When LiNbS3 [R3c] is calculated with PBEsol, the computed band gap is 0.59 eV.
When cubic MoSe2 (molybdenum diselenide) [Pa-3, #205] is calculated with r²SCAN, the computed band gap is 0.00 eV. When MoSe2 (P63/mmc) is measured, the band gap is 1.09 eV.
We ran r²SCAN on monoclinic Sn3S2Se4 [Cm, #8] (+1% biaxial strain in the (001) plane) and found that its computed band gap is 1.05 eV.
We ran r²SCAN on orthorhombic SrZnInAl2 [Imm2, #44] (on the lattice of SrZnInGa2) and found that its computed band gap is 0.00 eV.
When yavapaiite-type BaZrP2O8 is calculated with r²SCAN+rVV10, the computed band gap is 4.94 eV.
When zinc-blende ZnTe is calculated with PBEsol, the computed band gap is 1.24 eV. Experiment gives ZnTe (F-43m) a band gap of 2.2 eV (cubic, 298 K).
When K4SeSO6 [P3m1] is calculated with HISS, the computed band gap is 6.42 eV.
We ran DD-r²SCANH on LiTlBr2 [Cmcm] and found that its computed band gap is 4.96 eV.
When monoclinic Na2NiZnO4 [P2/m, #10] (-1.2% uniaxial strain along [100]) is calculated with HISS (remark: doubtful), the computed band gap is 1.86 eV.
We ran HSE06 on rhombohedral In7P4As3 [R3m, #160] and found that its computed band gap is 0.88 eV.
When tetragonal TaNbPd2 [P4/mmm, #123] is calculated with r²SCAN+D3(BJ)-ATM+SOC, the computed band gap is 0.00 eV.
When orthorhombic CsCN (cesium cyanide) [Pmmn, #59] is calculated with revPBE0, the computed band gap is 7.44 eV.
When ZnInAsTe [R3m] is calculated with HSE06, the computed band gap is 0.94 eV.
When orthorhombic BaSrAg4Ge2Si2 [Amm2, #38] (+1.5% biaxial strain in the (001) plane) is calculated with PBEsol, the computed band gap is 0.00 eV.
When Ti6TaMoGe4 [C2/m] is calculated with optB88-vdW, the computed band gap is 0.00 eV.
When Ag5Cu3 [P4/mmm] is calculated with LDA, the computed band gap is 0.00 eV.